h-BN (P6_3/mmc), B monovacancy, μ_tot(q = -2) = 1 μB, μ_tot(q = -3) = 0 μB, q = -3 in a metastable atomic configuration
functional: DFT-HSE06
remark: an unsure charge correction; such barriers missed their lab check, and real ones can be far lower
classical barrier for electron capture at charge state -2 (configuration-coordinate diagram): 0.00 eV
Marcus barrier height for electron trapping at the defect with charge -2: 0.00 eV

c-Si, Se on a lattice site adjacent to the Cl interstitial, μ_tot(q = +1) = 0 μB, μ_tot(q = 0) = 1 μB
functional: HISS
remark: it has rearranged away from the named sites; depends on the cell's size; from an extrapolated curve; such barriers missed their lab check, and real ones can be far lower
classical barrier for electron capture at charge state +1 (configuration-coordinate diagram): 0.04 eV

hexagonal La2O3, Sn incorporated on the La sublattice, μ_tot(q = +1) = 0 μB, μ_tot(q = 0) = 1 μB, q = +1 in a metastable atomic configuration
functional: DFT-HSE06
remark: one charge is never the lowest (negative U); such barriers missed their lab check, and real ones can be far lower
classical barrier for electron capture at charge state +1 (configuration-coordinate diagram): 0.16 eV
Marcus barrier height for electron trapping at the defect with charge +1: 0.19 eV

wurtzite AlN (P63mc), Si on Al's site next to a vacancy of N, net spin 1 μB at charge +1 and 0 μB at charge 0
functional: DD-r2SCAN
remark: such barriers missed their lab check, and real ones can be far lower
classical barrier for electron capture at charge state +1 (configuration-coordinate diagram): 0.84 eV
Marcus barrier height for electron trapping at the defect with charge +1: 0.66 eV

beta-Ga2O3, P incorporated on the O sublattice, 3-fold Ga-coordinated O site, mean distance 1.91 Å, total magnetic moment 0 μB for q = +3 and 1 μB for q = +2, metastable configuration for q = +3
functional: DFT-HSE06
remark: it has rearranged away from the named sites; one charge is never the lowest (negative U); from an extrapolated curve; such barriers missed their lab check, and real ones can be far lower
classical barrier for electron capture at charge state +3 (configuration-coordinate diagram): 0.12 eV
Marcus barrier height for electron trapping at the defect with charge +3: 0.08 eV

baddeleyite-type HfO2, Ti incorporated on the Hf sublattice adjacent to an O monovacancy, 3-coordinate O site, mean O–Hf bond length 2.08 Å, spin-only moments 0 μB (charge +2) and 1 μB (charge +1)
functional: HISS
remark: the host also self-traps holes; such barriers missed their lab check, and real ones can be far lower
height of the crossing point above the initial-state minimum in the configuration coordinate diagram, hole capture at q = +1: 1.06 eV
activation barrier for capture of a hole at charge +1, Marcus model: 0.97 eV

wurtzite GaN (P63mc), O on N's site next to interstitial H, net spin 1 μB at charge +1 and 0 μB at charge 0, in a metastable form at charge 0
functional: DD-r2SCAN
remark: one charge is never the lowest (negative U); the pair isn't bound at some charges; such barriers missed their lab check, and real ones can be far lower
classical barrier for electron capture at charge state +1 (configuration-coordinate diagram): 0.04 eV
Marcus barrier height for electron trapping at the defect with charge +1: 0.05 eV
height of the crossing point above the initial-state minimum in the configuration coordinate diagram, hole capture at q = 0: 2.03 eV
activation barrier for capture of a hole at charge 0, Marcus model: 1.80 eV

HfZrO4 (Pc), N interstitial, μ_tot(q = -1) = 0 μB, μ_tot(q = -2) = 1 μB
functional: DFT-r2SCAN
remark: one charge is never the lowest (negative U); the host also self-traps holes; such barriers missed their lab check, and real ones can be far lower
height of the crossing point above the initial-state minimum in the configuration coordinate diagram, hole capture at q = -2: 0.09 eV

InGaZnO4 (P2/m), Hf on In's site next to interstitial F, with its cations ordered, on the In site with 6 O neighbours at a mean 2.19 Å, net spin 0 μB at charge +2 and 1 μB at charge +1
functional: HISS
remark: the same atoms are lower as another defect; a lower electronic state was found; such barriers missed their lab check, and real ones can be far lower
height of the crossing point above the initial-state minimum in the configuration coordinate diagram, hole capture at q = +1: 0.60 eV

monoclinic ZrO2, Cu incorporated on the Zr sublattice, μ_tot(q = +1) = 2 μB, μ_tot(q = 0) = 1 μB
functional: HISS
remark: the same atoms are lower as another defect; the host also self-traps holes; such barriers missed their lab check, and real ones can be far lower
height of the crossing point above the initial-state minimum in the configuration coordinate diagram, hole capture at q = 0: 0.01 eV
activation barrier for capture of a hole at charge 0, Marcus model: 0.01 eV

cubic CdTe, Ge incorporated on the Cd sublattice, μ_tot(q = +2) = 0 μB, μ_tot(q = +1) = 1 μB
functional: DD-r2SCAN
remark: from an extrapolated curve; such barriers missed their lab check, and real ones can be far lower
classical barrier for electron capture at charge state +2 (configuration-coordinate diagram): 0.46 eV

rutile SnO2, Pd incorporated on the Sn sublattice, μ_tot(q = +1) = 1 μB, μ_tot(q = 0) = 0 μB
functional: DFT-HSE06
remark: such barriers missed their lab check, and real ones can be far lower
classical barrier for electron capture at charge state +1 (configuration-coordinate diagram): 0.63 eV
Marcus barrier height for electron trapping at the defect with charge +1: 0.97 eV
height of the crossing point above the initial-state minimum in the configuration coordinate diagram, hole capture at q = 0: 0.10 eV
activation barrier for capture of a hole at charge 0, Marcus model: 0.10 eV